{"compound": "Cd₃BeTe₄ (001)", "space_group": "I4̄2m", "system": "outermost layer half a layer of Cd, subsurface 2 Te, from the bulk band edges", "method": "DFT-HSE06", "ionization potential (IP) [eV]": 5.38}
{"compound": "Y₂FeCrO₆ (111)", "space_group": "P2₁/c", "system": "outermost layer O, subsurface 3 O, from the bulk band edges", "method": "r2SCAN+U", "ionization potential (IP) [eV]": 5.84}
{"compound": "β-silicon nitride (0001)", "system": "outermost layer Si₃N₄, subsurface Si₃N₄, from the bulk band edges", "method": "DFT-r2SCAN", "ionization potential (IP) [eV]": 6.14}
{"compound": "FeSbO₂F₂ (301)", "space_group": "C2/c", "system": "outermost layer FeSbO₂F₂, subsurface FeSbO₂F₂, from the bulk band edges", "method": "r2SCAN+U", "ionization potential (IP) [eV]": 7.08}
{"compound": "MgCd₂O₃ (100)", "space_group": "Cmc2₁", "system": "outermost layer Cd, subsurface O, from the bulk band edges", "method": "DFT-HSE06", "ionization potential (IP) [eV]": 6.72}
{"compound": "baryte (barium sulfate)", "system": "(001)-oriented surface, outermost layer O, subsurface O and Ba, from the bulk band edges", "method": "DFT-r2SCAN", "ionization potential (IP) [eV]": 7.26}
{"compound": "YZr₄O₉ (101̄)", "space_group": "P1", "system": "outermost layer 2 O, subsurface 2 O and Zr, from the bulk band edges", "method": "DFT-HSE06", "ionization potential (IP) [eV]": 3.62}
{"compound": "Be₂Ge₂AsP₃ (111̄)", "space_group": "C2", "system": "outermost layer As, subsurface BeGe, from the bulk band edges", "method": "DFT-r2SCAN", "ionization potential (IP) [eV]": 5.33}